{"compound": "reaction Co(EtCp)* → Co* + (EtCp)* on Co(0001)", "method": "harmonic transition-state theory on optB88-vdW//rev-vdW-DF2", "remark": "the same calculation in rev-vdW-DF2 missed its lab check on barriers; the saddle has no imaginary mode on a rigid slab", "log10 of the forward rate constant in s⁻¹ at 200 °C": 5.0, "log10 of the forward rate constant in s⁻¹ at 300 °C": 6.2, "log10 of the forward rate constant in s⁻¹ at 400 °C": 7.1, "log10(k_rev/s⁻¹) at 300 °C, per site at unit coverages": 9.0}
{"compound": "Ru single atom + 2 V_S (adjacent, both top layer) in free-standing 1H-MoS₂ monolayer", "system": "where it lands from above", "method": "r²SCAN+rVV10", "remark": "this method missed its lab check", "atom height above the monolayer mid-plane [angstrom]": 1.91}
{"compound": "orthorhombic Hf0.5Zr0.5O2 between TiN(111) electrodes", "system": "Hf atom (bonded to 5 O at 1.99 to 2.63 Å and 2 Ti at 2.94 to 3.65 Å; 2.8 Å into the orthorhombic Hf0.5Zr0.5O2 from the electrode's outer plane that the polarization points away from) in a stack", "method": "LAK ΔSCF on r²SCAN geometries", "remark": "atoms' shifts narrowly missed their lab check; one small model of the interface; the stack's own moments are left out; a final state screened by an electron from the metal, up to 1 eV under the poorly screened one; the oxide's binding energies are probably too high", "Hf 4f XPS binding energy difference (solid vs. Fermi level minus gas-phase HfF₄ vs. vacuum level) [eV]": -8.81}
{"compound": "gaseous CuCp(OH2)", "system": "name: aqua(cyclopentadienyl)copper", "method": "binary-encounter-Bethe (BEB) theory on Hartree-Fock orbitals with an ωB97M-V threshold", "remark": "not checked against measurements; Hartree-Fock's electronic state may differ from DFT's", "total electron impact ionisation cross-section at 8 eV [Å²]": 0.476, "total electron impact ionisation cross-section at 10 eV [Å²]": 1.43, "total electron impact ionisation cross-section at 12 eV [Å²]": 2.25, "total electron impact ionisation cross-section at 15 eV [Å²]": 3.75, "total electron impact ionisation cross-section at 20 eV [Å²]": 6.62, "total electron impact ionisation cross-section at 30 eV [Å²]": 11.3}
{"compound": "dissociation of adsorbed Si₂H₆ into 2 adsorbed SiH₃ on the Si-terminated CoSi₂(111) surface", "method": "r²SCAN+rVV10//rev-vdW-DF2", "remark": "not checked against measurements; an adsorbed state has a lower form, perhaps behind a barrier", "reaction energy with each species adsorbed separately [eV]": -1.82}
{"compound": "InGaZnO₄ in the amorphous phase", "system": "O atom (bonded to 2 In, 1 Ga and 1 Zn; 3.25 Å from the defect) at an O vacancy holding one H (charge +1; as H on metal; the missing O was bonded to 1 Ga and 3 Zn; nearest metals Zn at 1.8 Å, Zn at 1.9 Å, Zn at 2.6 Å, Ga at 3.0 Å and In at 3.4 Å)", "method": "HSE06 on r²SCAN geometries", "remark": "such values missed their lab check; a learned potential made the glass", "C_Q (e²qQ/h) of ¹⁷O [MHz]": 2.27}
{"compound": "gaseous C2F3I", "system": "name: trifluoroiodoethylene", "method": "B2GP-PLYP-D3(BJ)//ωB97X-D3(BJ)", "first vertical ionization energy [eV]": 9.45, "IP_ad [eV]": 9.20}
{"compound": "Br⁻ + IrCl₂Br⁺ ion-pair channel of gas-phase IrCl₂Br₂ under electron impact", "method": "CCSD(T)//ωB97X-D3(BJ)", "remark": "not checked against measurements; a ground state's spin is unsure", "thermochemical threshold Eth(0 K) [eV]": 7.90}
{"compound": "adsorbate-free Cu (111) facet", "system": "O atom (bonded to S, and to Cu of the surface) of intact adsorbed MeSO3H, coverage 1.14 per nm²", "method": "r²SCAN+rVV10", "oxygen–sulfur bond length [angstrom]": 1.46, "O(adsorbate)-Cu(surface) bond distance [angstrom]": 2.14, "perpendicular height above the outermost heavy atom of the adsorbate-free substrate [angstrom]": 2.2}
{"compound": "4H-SiC", "system": "silicon-site arsenic complexed with a carbon vacancy (AsSi–VC), 4H polytype, charge 0, spin 1/2, on the hexagonal site of Si and the quasi-cubic site of C, about Cs symmetry, nucleus: As with 3 C at 1.97 to 2.01 Å, part of the defect, 3.07 Å from the atom with the most spin", "method": "HSE06", "remark": "the isotropic part lacks core polarization; in a test radical the isotropic part was over 25% off the all-electron value", "smallest-magnitude principal value of the ⁷⁵As hyperfine tensor [MHz]": 8.71, "⁷⁵As principal hyperfine coupling constant of intermediate magnitude [MHz]": 25.1, "⁷⁵As hyperfine principal component Azz (largest in magnitude) [MHz]": 37.8}
{"compound": "reaction Ru(acac)2(CO)2(g) + AlCl3(g) + 5/2 H2(g) → RuAl(s) + 2 CH3CCC(CH3)O(g) + 2 CO(g) + 3 HCl(g) + 2 H2O(g)", "system": "acac: acetylacetonate", "method": "CCSD(T) with measured sublimation enthalpies and rev-vdW-DF2's formation energy of the solid", "reaction enthalpy ΔH at T = 298 K [eV]": 6.50}
{"compound": "a free-standing (10-10) film of 6 cation layers cut from wurtzite (P63mc) ZnO", "system": "2×1 cell, with 3 H2O taken up on each face per 34 Å² cell", "method": "r²SCAN on r²SCAN+rVV10 geometries", "remark": "the same calculation in r2SCAN+rVV10 missed its lab check", "E_surf (mean of both faces, relative to the crystal and free H2O at 0 K) [J/m^2]": -0.51, "adsorption energy per H₂O relative to the bare film (negative if favorable) [eV]": -1.137}
{"compound": "α-cristobalite SiO2(101) with 4.9 single silanols per nm²", "system": "gain peak (mostly the O-H stretch of hydrogen-bonded OH bonded to Si; the lower in wavenumber of 2 such) in the infrared difference spectrum (after less before, reacting groups only, field normal to the surface, 20 cm-1 line width) of the step O-SiH2I* + H2O → O-SiH2(OH)* + HI (earlier: SiH2I2 binds at O-H and loses I as HI), 1.6 nm² cell", "method": "r²SCAN+rVV10", "remark": "such values missed their lab check in r2SCAN+rVV10; the product may have lower forms", "vibrational frequency in the harmonic approximation [cm⁻¹]": 3440}
{"compound": "zinc-blende GeSi", "space_group": "F4̄3m", "system": "silicon-site lead (PbSi), ordered model, neutral, 1e20 defects/cm³", "method": "HSE06 (partly with r²SCAN force constants) + T-matrix and Boltzmann transport", "remark": "the same calculation in r2SCAN missed its lab check; the real, disordered material conducts heat much less well", "kL (T = 300 K, boundary scattering length 20 nm) [W m-1 K-1]": 8.32, "kL (T = 300 K, boundary scattering length 100 nm) [W m-1 K-1]": 17.1, "kL (T = 300 K, boundary scattering length 1000 nm) [W m-1 K-1]": 26.8}
{"compound": "C₂H₄ adsorbed on the Rh(211) surface", "method": "rev-vdW-DF2", "remark": "this method missed its lab check on binding energies", "Gibbs adsorption energy within the harmonic approximation at 200 °C and 10 Pa [eV]": -0.45, "Gibbs adsorption energy within the harmonic approximation at 300 °C and 10 Pa [eV]": -0.20, "Gibbs adsorption energy within the harmonic approximation at 400 °C and 10 Pa [eV]": 0.03}
{"compound": "tetragonal (P42/nmc) ZrO2 with Gd on 6.25% of the cation sites and compensating vacancies on 1.56% of the O sites", "system": "stress-free, one quasi-random Zr30Gd2O63 cell", "method": "r²SCAN+rVV10", "Gd effective coordination number": 7.8, "mean bond length around Gd [angstrom]": 2.343, "Zr effective coordination number": 6.8, "mean bond length around Zr [angstrom]": 2.158, "O effective coordination number": 3.4, "mean bond length around O [angstrom]": 2.168}
{"compound": "reaction Sc(CH3NCH2)(N(CH3)2)2* → Sc(N(CH3)2)2* + CH3NCH2* on Al/Sc-terminated Al3Sc(111)", "method": "rev-vdW-DF2", "dTS(Sc-N), breaking bond [angstrom]": 3.30, "modulus of the imaginary harmonic frequency of the transition structure on a rigid slab [cm⁻¹]": 90, "Bader charge on the adsorbate in the transition state (net) [e]": -1.12, "ZPVE correction to the forward barrier height [eV]": -0.01}
{"compound": "aqueous-phase H₂O₂ oxidation of the SiH(SiH₃)₂-SiH₃ cluster model of Si at its Si-Si bond", "system": "3 further explicit waters, etchant at 1 mol/L, multistep oxidation", "method": "PBE0-D3(BJ)/SMD//B3LYP-D4", "remark": "this method missed its lab check; the change with temperature is unreliable", "log10(k_Eyring/s⁻¹) per bond at 80 °C with 1 mol/L etchant": -6.4}
{"compound": "bond scission of adsorbed SiF₂(CH₃)₂ that gives SiF(CH₃)₂* and F* on tungsten (110)", "method": "RPBE//rev-vdW-DF2", "remark": "DFT didn't follow the whole path", "energy of the activated complex relative to the reactant in the gas phase [eV]": 0.81}
{"compound": "reaction H2* → 2 H* on Si-terminated TiSi(210) (axes b < c < a)", "method": "r²SCAN+rVV10//rev-vdW-DF2", "remark": "the same calculation in rev-vdW-DF2 missed its lab check", "forward activation barrier from the adsorbed reactant [eV]": 0.65, "energy of the activated complex relative to the reactant in the gas phase [eV]": 0.23}
{"compound": "WSi2", "space_group": "I4/mmm", "system": "B on Si's site", "method": "r²SCAN + defect scattering theory", "remark": "not checked against measurements; only the initial slope, as a whole at.% may add far less; may not be converged with the cell's size", "isotropic average of the dilute-limit defect resistivity per at.% [μΩ cm per at.%]": 8.58, "residual resistivity increase per at.% of defects along [100], dilute limit [μΩ cm per at.%]": 9.75, "residual resistivity increase per at.% of defects along [001], dilute limit [μΩ cm per at.%]": 6.23}
{"compound": "amorphous In-Ga-Zn oxide (In:Ga:Zn = 1:1:2)", "system": "Zn atom (bonded to 5 O; to 4 O without the defect; 3.55 Å from the defect) at an O vacancy holding one H (charge -1; as H on metal; the missing O was bonded to 1 In, 1 Ga and 2 Zn; nearest metals Zn at 2.0 Å, Ga at 2.0 Å, In at 2.1 Å, Zn at 2.3 Å and Zn at 3.4 Å)", "method": "HSE06 on r²SCAN geometries", "remark": "such values missed their lab check; a learned potential made the glass; it may ionize in a larger cell; metals trap two of the electrons, and in HSE06 such forms are almost never as stable as charge +1; the sign means little, as η is near 1", "⁶⁷Zn quadrupole coupling C_Q (eQV_zz/h) [MHz]": 15.3}
{"compound": "Σ29 (730)[001] symmetric tilt grain boundary in fcc Ir", "method": "r²SCAN", "remark": "this method missed its lab check", "specific grain boundary energy [J/m^2]": 1.853, "interface excess volume per area [angstrom]": 0.41}
{"compound": "polar Pca2_1 Hf₀.₅Zr₀.₅O₂(001) slab between the Ti faces of two TiN(111) electrodes shorted together", "system": "8 cation planes thick, ordered alloy, rock-salt TiN strained to fit the film, abrupt single-domain model, polarization counted from cubic fluorite, with Ti in place of all the outermost cations at its top interface, at the bottom electrode", "method": "PBEsol on r²SCAN+rVV10 geometries", "remark": "the same calculation in r2SCAN+rVV10 missed its lab check; sensitive to spin; includes any change in the interface's bonding", "ferroelectric modulation of the electron barrier height (polarisation away from minus towards the electrode) [eV]": 0.36}
{"compound": "amorphous MoO3 with 4.1 OH per nm² (a model of molybdenum's native oxide)", "system": "reaction Ru(dmbd)(CO)3 → Ru(dmbd)(CO)2* + CO (Ru(dmbd)(CO)3 = tricarbonyl(2,3-dimethylbutadiene)ruthenium), 1.46 nm² cell, gas at 10 Pa", "method": "transition-state theory on HSE06-D3(BJ)//r²SCAN+rVV10", "remark": "r2SCAN+rVV10 missed its lab check on sticking probabilities; an approximate top, which may be no true saddle; its electronic state is in doubt; one patch of a glass that a learned potential made", "lg(k_rev/s⁻¹), T = 250 °C": 9.9, "log10 γ (γ = reaction probability per collision) at 250 °C": -8.9}
{"compound": "reaction Ta(CH3)* → Ta* + CH3* on N-terminated ε-TaN(10-11)", "method": "rev-vdW-DF2", "dTS(Ta-C), breaking bond [angstrom]": 2.65, "modulus of the imaginary harmonic frequency of the transition structure on a rigid slab [cm⁻¹]": 87, "Bader charge on the adsorbate in the transition state (net) [e]": 0.49, "ZPVE correction to the forward barrier height [eV]": 0.00}
{"compound": "pair of neutral Mg and Ar atoms in vacuum", "system": "lowest electronic state found, relative to the separate atoms", "method": "scalar-relativistic CCSD(T)", "remark": "not checked against measurements", "E_int at R = 0.4 Å [eV]": 1056.7, "E_int at R = 0.45 Å [eV]": 785.9, "E_int at R = 0.5 Å [eV]": 580.2, "E_int at R = 0.6 Å [eV]": 332.5, "E_int at R = 0.7 Å [eV]": 205.2, "E_int at R = 0.8 Å [eV]": 135.6}
{"compound": "orthorhombic IrSi", "space_group": "Pnma", "system": "isolated 0.55 nm thick (100) slab, 6 atomic layers, both faces Si-terminated and cut 1.00 Å above the next Ir layer, 300 K, current along [001]", "method": "PBEsol + non-self-consistent spin-orbit coupling on rescaled r²SCAN geometries", "remark": "not checked against measurements", "ballistic conductance per unit width [G₀/nm]": 3.37, "conductance per unit cross-section in the ballistic limit [×10¹⁵ S/m²]": 0.472, "per-area ballistic conductance ratio (G/A)/(G/A)_bulk": 1.51, "bulk-normalized conductivity (CRTA, same τ as bulk)": 1.54}
{"compound": "perovskite-type BaTiO₃", "system": "(110) film clamped to the lattice of SrRuO3, space group Amm2, pseudocubic axes a ≤ b, single domain at 0 K and fixed strain", "method": "PBEsol", "remark": "the same calculation in r2SCAN+rVV10 missed its lab check; the cell is polar, so this may be a frozen ferroelectric's response", "lowest eigenvalue of ε(0)": 41.1, "middle principal value of the diagonalised static permittivity tensor": 52.1, "maximum principal static relative permittivity": 169}
{"compound": "SiH2Cl adsorbed on Ni/Si-terminated NiSi(111) precovered with 1.7 CH2CHCH2 per nm²", "system": "1.16 nm² cell", "method": "rev-vdW-DF2", "remark": "this method missed its lab check on clean surfaces", "E_form (ref. SiH₄(g), HCl(g), H₂(g)) [eV]": -1.79, "change in E_ads with respect to the pristine surface (positive = less strongly bound) [eV]": -0.02}
{"compound": "an isolated pair of neutral Cl and Xe atoms", "system": "lowest electronic state found, spin-unrestricted", "method": "scalar-relativistic r²SCAN", "number of unpaired electrons (nα − nβ) at r = 0.7 Å": 3, "number of unpaired electrons (nα − nβ) at r = 0.8 Å": 3, "number of unpaired electrons (nα − nβ) at r = 0.9 Å": 1, "number of unpaired electrons (nα − nβ) at r = 1 Å": 1, "number of unpaired electrons (nα − nβ) at r = 1.1 Å": 1, "number of unpaired electrons (nα − nβ) at r = 1.2 Å": 1}
{"compound": "amorphous InGaZnO_x (In/Ga/Zn molar ratio 1/1/4)", "system": "Zn atom (bonded to 4 O; 3.90 Å from the defect) at an O vacancy (charge 0; the missing O was bonded to 4 Zn; nearest metals Zn at 1.7 Å, Zn at 1.8 Å, Zn at 2.0 Å, Zn at 2.1 Å and Zn at 2.8 Å)", "method": "r²SCAN", "remark": "not checked against measurements; a learned potential made the glass; with the core hole its sign may differ", "Zn 1s BE shift (initial state only) vs. mean Zn BE of the defect-free film [eV]": -0.34, "initial-state ΔBE(Zn 1s) vs. the same atom without the defect [eV]": 0.01}